Computed values

Calculations on Mg3SSeTe (P3m1) (+0.5% uniaxial strain along [11-20]) with CHGNet 0.3.0 (machine-learned potential) yield an energy relative to the unstrained cell of 0.044 meV/atom and a uniaxial stress, positive in tension of 0.104 GPa.